| crystal | system | functional | remark | lowest helium ion kinetic energy that can impart the threshold recoil [eV] | lowest neon ion kinetic energy that can impart the threshold recoil [eV] | lowest argon ion kinetic energy that can impart the threshold recoil [eV] | lowest krypton ion kinetic energy that can impart the threshold recoil [eV] | lowest xenon ion kinetic energy that can impart the threshold recoil [eV] | threshold electron energy for knock-on ejection [keV] |
|---|---|---|---|---|---|---|---|---|---|
| initially clean W(110) surface with F at a coverage of 28.3 × 10¹⁴ cm⁻² | recoil ejection of F from the surface, kick along the outward normal to the F atom, which has 1 F-W bond to the surface and is outermost, 0.85 nm² cell at 0 K | r2SCAN molecular dynamics | this method missed its lab check on differences between elements' cohesive energies; from the kinematics of one elastic head-on hit from behind, so not a sputtering threshold | 11.5 | 6.60 | 7.55 | 10.9 | 14.9 | 54.2 |
| rearranged form of fluorinated wurtzite ZnO(10-10), with F | recoil ejection of O from the surface, kick along the outward normal to the O atom, which has 4 O-Zn bonds to the surface and lies 1.75 Å below the highest atom, 1.34 nm² cell at 0 K | r2SCAN molecular dynamics | not checked against measurements; from the kinematics of one elastic head-on hit from behind, so not a sputtering threshold | 12.0 | 7.81 | 9.44 | 14.3 | 19.9 | 53.4 |